Calculated properties

compound; space group; system; method; remark; result
KAuSe; Cmcm, No. 63; -; PBEsol; -; formation enthalpy -0.67 eV per atom
CaAl2Te4; -; (100) film, about 12 Å thick (on the ordered crystal's own axes), with S for the outermost Te; MS-B86bl; -; valence band maximum below the vacuum level 5.80 eV
ordered Ga0.375Al0.625As; Cm, No. 8; lead-for-aluminum substitution (site 3 of 4), 1/20 substitution; HSE06; -; "computed widest gap in the density of states around EF 1.430 eV; computed E_gap (HOMO-LUMO) 0.000 eV"
ZrSeTe; -; neutral selenium vacancy defect in a sheet, 36-atom supercell, elemental reference states; PET-OMAD-S (machine-learned potential); -; formation energy 2.60 eV
VTe5; Cmcm, No. 63; two-dimensional structure, 1L; r2SCAN+D3(BJ); -; computed VBM–CBM gap 0.00 eV
SrHSBr; P63mc; (11-20) surface, 4.7 Å film; HSE12s; -; computed smallest valence-to-conduction band gap at the same k-point 4.821 eV
TiTaNbRh; F-43m, No. 216; -; r2SCAN; -; formation enthalpy -0.36 eV per atom
ordered W0.75Mo0.25Ru3; Pmm2, No. 25; neutral ruthenium vacancy defect (site 5 of 8), 32-atom supercell, elemental reference states; r2SCAN; -; formation energy 2.73 eV
BiNbO4 (bismuth niobate); C2/c, No. 15; tungsten-for-niobium substitution, 1/4 substitution; LDA; doubtful: it includes the strain energy of another functional's geometry; energy of substitution 2.96 eV
ordered Cs0.5K0.5NaTe; P-3m1, No. 164; (10-10) face, t_film = 18.5 Å; SCAN; -; CBM depth below vacuum 2.51 eV
BaPtGa2; R-3m, No. 166; (11-20) face, t_film = 4.3 Å; HSE06; doubtful: it includes the strain energy of another functional's geometry; specific surface energy 0.74 J/m^2
HfV2Ga4; I4/mmm; neutral Hf vacancy, 28-atom cell; r2SCAN; -; electronic DOS in a window of about ±0.4 eV centered on the Fermi energy 0.470 states/eV per atom
AgCu4Al2; -; (100)-oriented film, film thickness ~8 Å, plane indexed on the ordered lattice, Ir replacing the outermost Ag atoms; HISS; -; electronic DOS in a window of about ±0.2 eV centered on the Fermi energy 0.320 states/eV per atom
BaNiCu2; R3m, No. 160; (11-20) face, t_film = 8.3 Å; MS0; doubtful: it includes the strain energy of another functional's geometry; specific surface energy 0.89 J/m^2
Ti5Ir6Zn; Immm, No. 71; -; r2SCAN+D3(BJ)-ATM; -; atomic volume 14.5 Å3/atom
LaAgCdP2; P3m1, No. 156; neutral phosphorus antisite on the cadmium site, 30-atom supercell, elemental reference states; PET-MAD-S 1.6 (machine-learned potential); -; formation energy 2.62 eV
RuRh2Pt; P4mm, No. 99; -; TM; doubtful: it includes the strain energy of another functional's geometry; formation enthalpy 0.00 eV per atom
MoFe4; I4/mmm, No. 139; (001) face, t_film = 14.5 Å; WC; -; work function Φ 3.55 eV
UCu2Ge2; I4/mmm, No. 139; (100) face, t_film = 6.0 Å; BEEF-vdW; -; work function Φ 4.27 eV
ZrGeO4 (zirconium germanate); P21/c, No. 14; (010) face, t_film = 7.0 Å; rigid-ion Morse (force field); -; specific surface energy 2.21 J/m^2
Ga3NPAs; Imm2, No. 44; (100) face, t_film = 5.5 Å; HSE06; -; computed smallest valence-to-conduction band gap at the same k-point 0.633 eV
Ti3Sb; I4/mcm; (101) surface, 4.6 Å film; r2SCAN; -; specific surface energy 1.44 J/m^2
La3Al2Sn2; Immm; (100) surface, 11.0 Å film; MACE-MPA-0 (machine-learned potential); -; specific surface energy 0.84 J/m^2
Y3AsS2; P-3m1; (10-10) surface, 10.2 Å film; PBEsol; -; work function Φ 3.40 eV